DFT results

DFT-LDA predicts that a sheet of MoTe2 (+2% uniaxial strain in its plane, at right angles to a shortest lattice vector, other dimensions held) has a vacuum work function of 4.86 eV.

WC gives La (Fm-3m) (pressurized to 8 GPa) a bulk elastic modulus of 56 GPa. As measured, La (α, P63/mmc) at ambient pressure has a bulk modulus of 27.9 GPa (298 K).

DFT (PBE) gives beta-Y2Si2O7 (under uniaxial strain of -0.5% in the [001] direction) a maximum first-shell bond length around silicon of 1.647 Å and an average transverse strain of 0.166 %.

SevenNet-l3i5+D3(BJ) (machine-learned potential) predicts that ordered GaSe0.625S0.375 (Cm) (-1.2% biaxial strain parallel to (100)) has an atomic volume of 23.0 Å3/atom.